Computed values

bare W(110), MoCl5 adsorbed on a full inhibitor layer of 1-octanethiol (bound by OctSH → C8H17S* + ½ H2; 6.1 per nm²), 1.48 nm² cell by transition-state theory on rev-vdW-DF2//r2SCAN+rVV10 (remark: not checked against measurements; the adsorbed precursor is ionized, so this holds only at about one per cell; with estimated vibrations) → Arrhenius activation energy Ea,des for desorption of the intact molecule, T = 400 °C 0.63 eV, base-10 logarithm of the rate constant for desorption of the intact molecule in s⁻¹ at 250 °C 10.7, base-10 logarithm of the rate constant for desorption of the intact molecule in s⁻¹ at 400 °C 12.1, base-10 logarithm of the rate constant for desorption of the intact molecule in s⁻¹ at 550 °C 12.9
amorphous HfO2 surface of 6.7 OH/nm² carrying the O-MoO2Br* product of the MoO2Br2 step O-H* + MoO2Br2 → O-MoO2Br* + HBr, H2 adsorbed, supercell area of 1.19 nm² by transition-state theory on HSE06-D3(BJ)//r2SCAN+rVV10 (remark: not checked against measurements; one patch of a glass that a learned potential made) → Arrhenius activation energy Ea,des for desorption of the intact molecule, T = 250 °C 0.06 eV, base-10 logarithm of the rate constant for desorption of the intact molecule in s⁻¹ at 150 °C 12.3, base-10 logarithm of the rate constant for desorption of the intact molecule in s⁻¹ at 250 °C 12.5, base-10 logarithm of the rate constant for desorption of the intact molecule in s⁻¹ at 350 °C 12.6, base-10 logarithm of the rate constant for desorption of the intact molecule in s⁻¹ at 450 °C 12.6
bare Ru(0001), tricarbonyl(trimethylenemethane)ruthenium adsorbed on a full inhibitor layer of acetone (bound by acetone → C3H5O* + ½ H2; 4.4 per nm²), 1.57 nm² cell by transition-state theory on rev-vdW-DF2//r2SCAN+rVV10 (remark: not checked against measurements; it binds more strongly between the inhibitors; rates may be too high at low temperature; with estimated vibrations) → Arrhenius activation energy Ea,des for desorption of the intact molecule, T = 250 °C 0.50 eV, base-10 logarithm of the rate constant for desorption of the intact molecule in s⁻¹ at 150 °C 11.6, base-10 logarithm of the rate constant for desorption of the intact molecule in s⁻¹ at 250 °C 12.8
bare TiN(100), RuO4 adsorbed on a full inhibitor layer of acetic acid (bound by AcOH → C2H3O2* + ½ H2; 5.6 per nm²), less one molecule per cell,, 1.78 nm² cell by transition-state theory on rev-vdW-DF2//r2SCAN+rVV10 (remark: not checked against measurements; its electronic state is in doubt; with estimated vibrations) → Arrhenius activation energy Ea,des for desorption of the intact molecule, T = 250 °C 4.26 eV, base-10 logarithm of the rate constant for desorption of the intact molecule in s⁻¹ at 150 °C -33.0, base-10 logarithm of the rate constant for desorption of the intact molecule in s⁻¹ at 250 °C -23.3, base-10 logarithm of the rate constant for desorption of the intact molecule in s⁻¹ at 350 °C -16.7